Simulation summary

Calculations on SnRb₂Te₄ (space group C2/m) with a fit to the RPA's screening (on r2SCAN's bands) yield an inverse screening length μ of 1.06 Å⁻¹.
With DFT (PBEsol), we obtain for La₂SrSi₂S₂ (space group R3̄m) a density of 4.89 g cm⁻³, an E_hull (compound itself excluded from the hull) of -11 meV/atom and a density of states at the Fermi level of 0.27 per eV per atom.
Calculations on Be3As2 (space group P42/nmc) (temperature: 900, bands: hse06, carriers: holes, doping: 19) with phonons at Γ and the response to a field (r2SCAN) yield a static relative permittivity supplied to AMSET of 15.8 and an effective phonon energy for polar optical scattering of 57 meV.
Calculations on the (102) surface of ZnCdSi₂As₄ (space group I4̄) with r2SCAN meta-GGA yield a surface energy of 0.71 J/m^2.
With r2SCAN meta-GGA, we obtain for the (1-10) surface of GeSiB2As4O13 (space group P1) a surface energy of 0.33 J/m^2.
Calculations on Sn₂Ge (space group I4₁/amd) with r2SCAN meta-GGA yield a cell volume per atom of 31.0 A^3/atom.
With MPB, on r2SCAN with the gap of HSE06, we obtain for TaZr₃O₃NS₄ (space group P2₁) a minimum pitch between two waveguides at 532 nm of 481 nm.
Calculations on the (112̄) surface of GaCs₃S₃ (space group C2/m) with r2SCAN meta-GGA yield a surface energy of 0.22 J/m^2.